Computed values

When SnBeLi2 [F-43m, no. 216] is calculated with r2SCAN, the E_f is -0.19 eV atom⁻¹.
We ran HSE06 on Au6PtCoMn [Cm, no. 8] (remark: doubtful: it includes the strain energy of another functional's geometry) and found that its E_f is -0.19 eV atom⁻¹.
We ran PBEsol on Cu2La2Se5 [P42/m, no. 84] and found that its E_f is -1.08 eV atom⁻¹.
We ran OFR2 on europium diselenide [P4/nmm, no. 129] (remark: doubtful: it includes the strain energy of another functional's geometry) and found that its E_f is -1.55 eV atom⁻¹.